First-principles data

r²SCAN gives MnFe2Ga3 (Cmmm) an incompressibility of 127 GPa.
r²SCAN predicts that the (110) surface of FeCuAl (P4/nmm) has an adsorption energy of H2O calculated with the r²SCAN functional of -0.44 eV, an adsorption energy of NH3 calculated with the r²SCAN functional of -0.80 eV and a r2SCAN adsorption energy difference (H2O minus NH3) of 0.362 eV.
DD-RSH-CAM predicts that monoclinic lithium metavanadate (C2/c) has a calculated energy by which the lowest direct gap exceeds the band gap with the DD-RSH-CAM functional of 0.12 eV.
r2SCAN+rVV10 predicts that hydrogen at an interstitial site (H_i) in Hg2CdSe3 (Cc) has a H–host binding energy for a single guest atom of -0.91 eV, a partial atomic volume of a single added H atom of 21.5 Å³ and a Δμ_tot of the cell upon incorporation of a single H atom of 0.00 μ_B.
r²SCAN predicts that Sc3Bi2P (P-3m1) has a mean atomic volume of 24.0 Å³ per atom.
r²SCAN predicts that the (301) surface of Cu8Au (I4/mmm) has an electron work function of 4.90 eV.
r²SCAN gives Ba3IrN3 (P6_3/m) a modulus of rigidity (G) of 30 GPa and a Young's modulus E of 77 GPa.
r²SCAN predicts that PbZrO4 (P2/c) has an E_f of -2.32 eV atom⁻¹.
HSE06+D3 gives Ag2InGaSe4 (I-4) an E_f of -0.51 eV atom⁻¹.
r²SCAN gives SrHf44B90 (Cmmm) a mass per unit volume of 11.02 g/cm^3, a decomposition energy (negative if stable) of 23 meV atom⁻¹, an atomisation energy per atom of 7.25 eV atom⁻¹ and a DOS at the Fermi level of 0.07 per eV per atom.
r²SCAN predicts that YZrO3 (C2) has a mass per unit volume of 5.48 g/cm^3, a decomposition energy (negative if stable) of 87 meV atom⁻¹ and an atomisation energy per atom of 7.24 eV atom⁻¹.
r2SCANh predicts that Pb25Ti7O40 (P1) (without spin polarization) has a mean atomic volume of 18.2 Å³ per atom.
r²SCAN predicts that MgGa2Te4 (I-4) has an E_f of -0.60 eV atom⁻¹.
r2SCAN+U predicts that RbK2CrO4 (Fmm2) has an incompressibility of 32 GPa.
GW (G₀W₀@r2SCAN) predicts that Ca4Al2Si2O11 (C2) has a calculated electronic band gap of 7.81 eV.
HSE predicts that Tl3AgTe2 (P2_1/c) has a calculated minimum direct band gap of 1.16 eV and a bandgap calculated with spin–orbit coupling (SOC) of 0.72 eV.